crystal, space group, method, result
Cr3SeI4Cl3, P3m1, r2SCAN+U+rVV10, saturation magnetic polarisation Js 0.33 T
AlZnBa, #187, DFT-r2SCAN, main component Vzz of the EFG tensor at Ba -10.7 ×10²¹ V/m²; EFG asymmetry parameter η at the Ba site 0.00; absolute value of the nuclear quadrupole coupling constant of barium 60.9 MHz; highest NQR transition frequency for Ba 30.4 MHz; main component Vzz of the EFG tensor at Zn 4.41 ×10²¹ V/m²; EFG asymmetry parameter η at the Zn site 0.00
Zn3Rb2GeP4, #21, r2SCAN shifted to the HSE06 gap, "na(589 nm) 3.20; n (E ∥ b, λ = 589 nm) 2.71; refractive index along the c axis at 589 nm 3.20"
MgAg3Y2Se6, #12, DFT-r2SCAN, bare intraband plasma frequency ħω_p 2.12 eV; smallest principal Drude plasma energy ħω_p 0.88 eV; ħω of the lowest plasmon 15.51 eV; absorptance averaged over the solar spectrum in the opaque limit 74 %; visible light transmission (VLT) through a 10 nm film 83 %; energy width ΔE of the hyperbolic window 0.35 eV
TaCdLaBaO6, #8, DFT-r2SCAN, electron occupation of the 5p subshell per barium atom 5.9; normalized first moment of the occupied Ba 5p projected density of states about the VBM -10.44 eV; electron occupation of the 5d subshell per lanthanum atom 1.2; normalized first moment of the occupied La 5d projected density of states about the VBM -2.55 eV; electron occupation of the 4f subshell per lanthanum atom 0.2; normalized first moment of the occupied La 4f projected density of states about the VBM -1.70 eV
Pd5Mg2Sb, #55, DFT-r2SCAN, (ρλ)_max (worst transport axis) 23.4 ×10⁻¹⁶ Ω m²
Cu3PtCa4, #25, DFT-r2SCAN, shear modulus G 23.5 GPa; modulus of elasticity 60.3 GPa; Poisson's ratio σ 0.28; mass density 4.84 g/cm3; bulk modulus (K) 45.7 GPa; Ranganathan–Ostoja-Starzewski anisotropy index 0.16
HfBaF6, #166, DFT-r2SCAN, me* in the ab plane 1.2 mₑ; conduction-band effective mass along c 1.0 mₑ
Nd3Ce5N8, #166, DFT-r2SCAN, atomic volume 16.6 Å3/atom
Y2PbBr2, #166, r2SCAN+rVV10, me* in the ab plane 0.26 mₑ; conduction-band effective mass along c 3.3 mₑ
YPbRbO3, #11, r2SCAN+SOC, valence-band spin splitting 0.00 meV; coefficient α of the SOC-induced valence-band spin splitting 0.00 eV Å; conduction-band spin splitting 0.00 meV; conduction-band spin-splitting constant α 0.00 eV Å
TaCa3O6, #148, DFT-r2SCAN, log-log slope of magnetic moment versus volume 0.17; bulk modulus (K) 110 GPa
Al2Mg3Ca, #12, DFT-r2SCAN, CIELAB lightness L* 88; CIE 1976 a* coordinate -1; b* (CIELAB color) -2; CIELAB chroma C* 2
BS2F3, #15, r2SCAN+rVV10, electron mass 16° off the c-axis 1.5 mₑ; me*[010] 2.6 mₑ; CB effective mass me* at 16° from the a* direction 3.8 mₑ
NaAgZrSe3, P21/m, DFT-r2SCAN, density of states effective mass for electrons 0.92 mₑ; 300 K effective density of conduction-band states NC 2.2e+19 per cm³; CB1–CB2 separation 0.23 eV; hole effective mass mh* 0.70 mₑ; valence-band density-of-states effective mass 1.1 mₑ; valence band effective density of states Nv at 300 K 2.9e+19 per cm³
RuB, #109, DFT-r2SCAN, absolute value of the nuclear quadrupole coupling constant of boron 0.324 MHz; highest NQR transition frequency for B 0.166 MHz
Pd3IrSr2As4, #115, DFT-r2SCAN, formation enthalpy -0.75 eV atom⁻¹
MnGeOSe, P4/nmm, DFT-HSE06, theoretical band-gap energy 1.37 eV
UNa3O4, #139, r2SCAN+U shifted to the HSE06 gap, long-wavelength limit of the optical refractive index n∞ 1.82; electronic contribution to the dielectric constant 3.33; real part of the complex refractive index at 589 nm 1.86; static electronic birefringence 0.101; Δn(589 nm) 0.100; reciprocal dispersive power 36
AuRh2Nb, #123, DFT-r2SCAN, formation enthalpy -0.38 eV atom⁻¹
Al2Ca2O5, #69, DFT-r2SCAN, effective mass of electrons 0.49 mₑ
Pd2RhY8, #12, DFT-r2SCAN, plasma energy ħω_p 2.30 eV; RMS Fermi velocity 2.44 ×10⁵ m/s; figure of merit ρ0λ 23.9 ×10⁻¹⁶ Ω m²; smallest intraband plasma frequency 1.80 eV; highest plasma frequency ωp in any direction 2.76 eV; product of resistivity and electron mean free path along the most favourable axis 16.7 ×10⁻¹⁶ Ω m²
CuKCsAs, #11, r2SCAN+rVV10, effective mass of electrons 0.40 mₑ
Au2Pd9V, #123, DFT-r2SCAN, PDOS(EF) of vanadium 3d orbitals per eV per atom of V 1.90; PDOS(EF) of palladium 4d orbitals per eV per atom of Pd 1.01; PDOS(EF) of gold 5d orbitals per eV per atom of Au 0.26